We ran PBEsol on RbNaNb2O6 (P4mm) and found that its net magnetic moment μ is 0.00 μB/atom.
When In5Sb (P6/mmm) is calculated with r2SCAN+rVV10, the net magnetic moment μ is 0.00 μB/atom.
When RbPdH4 (P4/mmm) is calculated with r2SCAN+rVV10, the net magnetic moment μ is 0.00 μB/atom.
We ran r2SCAN+rVV10 on Hf3Ni2Ge3 (Cmcm) and found that its net magnetic moment μ is 0.00 μB/atom.
We ran PBE on SrPd (Pm-3m) and found that its net magnetic moment μ is 0.00 μB/atom.
We ran r2SCAN on LaThN2Cl (P3m1) and found that its net magnetic moment μ is 0.00 μB/atom.
We ran r2SCAN on Ca4TiN4 (P-1) and found that its net magnetic moment μ is 0.00 μB/atom.
When Bi2HgS4 (Fd-3m) is calculated with r2SCAN+D4, the net magnetic moment μ is 0.00 μB/atom.
We ran r2SCAN on Li2AuBi (Fm-3m) and found that its net magnetic moment μ is 0.00 μB/atom.
We ran r2SCAN on Lu3Nb2C5 (R-3m) and found that its net magnetic moment μ is 0.00 μB/atom.
When W2Re2Al11 (P-1) is calculated with r2SCAN, the net magnetic moment μ is 0.00 μB/atom.
When ordered ZnSe0.5S0.5 (P-4m2) is calculated with HSE06, the net magnetic moment μ is 0.00 μB/atom.
When Bi2WSiO8 (I-4) is calculated with r2SCAN, the net magnetic moment μ is 0.00 μB/atom.
We ran r2SCAN on η-Mo3Mn3C and found that its net magnetic moment μ is 0.41 μB/atom.
We ran r2SCAN on CsCo2VS6 (Cm) and found that its net magnetic moment μ is 0.00 μB/atom.
We ran r2SCAN on B2 NiAl (Pm-3m) and found that its net magnetic moment μ is 0.00 μB/atom.
We ran PBEsol on Ni2SiP3 (P21) and found that its net magnetic moment μ is 0.00 μB/atom.
When Y4Rh9Ge5 (R-3m) is calculated with r2SCAN, the net magnetic moment μ is 0.00 μB/atom.
When Be4WN4 (P63/mmc) is calculated with r2SCAN, the net magnetic moment μ is 0.00 μB/atom.
When RbTh2PdAs3 (P-6m2) is calculated with r2SCAN+rVV10, the net magnetic moment μ is 0.00 μB/atom.
We ran r2SCAN on LiSi8 (Imm2) and found that its net magnetic moment μ is 0.00 μB/atom.
We ran r2SCAN+rVV10 on ThSiTe (Cmmm) and found that its net magnetic moment μ is 0.00 μB/atom.
When GaSiAsS (P-6m2) is calculated with r2SCAN+rVV10, the net magnetic moment μ is 0.00 μB/atom.
When YCu2ScTe4 (P3m1) is calculated with HSE06+D3, the net magnetic moment μ is 0.00 μB/atom.
When ScZrGaN (P63mc) is calculated with r2SCAN, the net magnetic moment μ is 0.00 μB/atom.
We ran r2SCAN on Na2Ni3S4 (P1) and found that its net magnetic moment μ is 0.00 μB/atom.
We ran r2SCAN+rVV10 on LaCoBe2 (R3m) and found that its net magnetic moment μ is 0.00 μB/atom.
We ran r2SCAN on TiNi2Cu (Pmmn) and found that its net magnetic moment μ is 0.00 μB/atom.
We ran r2SCAN on Li2SnSb2 (I-42d) and found that its net magnetic moment μ is 0.00 μB/atom.
We ran PBEsol on YIr3C (Pm-3m) and found that its net magnetic moment μ is 0.00 μB/atom.
We ran r2SCAN on CaCuSi (P-6m2) and found that its net magnetic moment μ is 0.00 μB/atom.
We ran r2SCAN+rVV10 on Cd2As3I (C2/c) and found that its net magnetic moment μ is 0.00 μB/atom.